First-principles data

LuScPdB₃C₃Bi (011̄5) (No. 146) by r²SCAN → surface energy γ 1.5 J m-2
Sr₃LaSi₈ (No. 115), spin-orbit: if heavy by r²SCAN → r2SCAN logarithmically averaged phonon energy ħω_log, with the spin-orbit coupling correction if any 21.4 meV, London magnetic penetration depth of the defect-free crystal (r2SCAN plus any SOC correction) 71 nm, clean-limit coherence length (r2SCAN, with any SOC correction) 1102 nm, λ⟨ω²⟩ (r2SCAN, with any SOC correction) 300 meV²
Ir₂Sb₅As (010) (No. 12) by r²SCAN → vacuum work function 4.7 eV
r-boron nitride by HSE06 with spin-orbit coupling where it matters, averaged at 300 K → ⟨mh*⟩ (HSE06) 0.90 m0